tetragonal As1 Ni5 Sc1 in P4/mmm
functional: HSE06
calculated energy gap: 0.00 eV